Computed values

| formula | symmetry | theory | result |
|---|---|---|---|
| Cs2S2 | Immm | r2SCAN+rVV10 | stiffness coefficient c44 6.8 GPa; stiffness coefficient c55 0.5 GPa; stiffness coefficient c66 1.7 GPa |
| Y2Si | Cmcm | r²SCAN | stiffness coefficient c11 141 GPa; stiffness coefficient c12 60.3 GPa; stiffness coefficient c13 33.5 GPa; stiffness coefficient c22 84.5 GPa; stiffness coefficient c23 33.9 GPa; stiffness coefficient c33 106 GPa |
| HfTiSi4 | Amm2 | r²SCAN | stiffness coefficient c11 315 GPa; stiffness coefficient c12 95.0 GPa; stiffness coefficient c13 68.2 GPa; stiffness coefficient c22 271 GPa; stiffness coefficient c23 74.4 GPa; stiffness coefficient c33 189 GPa |
| GeS | P3m1 | r2SCAN+rVV10 | stiffness coefficient c11 91.1 GPa; stiffness coefficient c12 22.5 GPa; stiffness coefficient c13 11.8 GPa; stiffness coefficient c33 20.6 GPa; stiffness coefficient c44 8.9 GPa; stiffness coefficient c14 1.1 GPa |
| Ba7Bi4O | C2/m | r2SCAN+rVV10 | stiffness coefficient c44 18.2 GPa; stiffness coefficient c55 10.1 GPa; stiffness coefficient c66 9.7 GPa; stiffness coefficient c15 5.9 GPa; stiffness coefficient c25 0.3 GPa; stiffness coefficient c35 1.9 GPa |
| Sc2Si9B36C | Cm | r²SCAN | stiffness coefficient c11 355 GPa; stiffness coefficient c12 49.0 GPa; stiffness coefficient c13 103 GPa; stiffness coefficient c22 391 GPa; stiffness coefficient c23 88.3 GPa; stiffness coefficient c33 336 GPa |
| ZrPdPt | Cmcm | r²SCAN | stiffness coefficient c11 262 GPa; stiffness coefficient c12 168 GPa; stiffness coefficient c13 137 GPa; stiffness coefficient c22 214 GPa; stiffness coefficient c23 140 GPa; stiffness coefficient c33 300 GPa |
| CoIrGa2 | Fm-3m | r²SCAN | stiffness coefficient c11 256 GPa; stiffness coefficient c12 172 GPa; stiffness coefficient c44 91.6 GPa |
| NiPt3Cu4 | Immm | r²SCAN | stiffness coefficient c44 98.7 GPa; stiffness coefficient c55 95.4 GPa; stiffness coefficient c66 101 GPa |
| Nb2VFe3 | P63/mmc | r²SCAN | stiffness coefficient c11 334 GPa; stiffness coefficient c12 134 GPa; stiffness coefficient c13 107 GPa; stiffness coefficient c33 329 GPa; stiffness coefficient c44 75.6 GPa |
| Pt9InSn2 | P4/mmm | r²SCAN | stiffness coefficient c11 300 GPa; stiffness coefficient c12 183 GPa; stiffness coefficient c13 183 GPa; stiffness coefficient c33 299 GPa; stiffness coefficient c44 82.6 GPa; stiffness coefficient c66 81.9 GPa |
| Ca2Rh4InSn3 | P-4m2 | r²SCAN | stiffness coefficient c11 129 GPa; stiffness coefficient c12 78.0 GPa; stiffness coefficient c13 97.5 GPa; stiffness coefficient c33 142 GPa; stiffness coefficient c44 21.3 GPa; stiffness coefficient c66 38.2 GPa |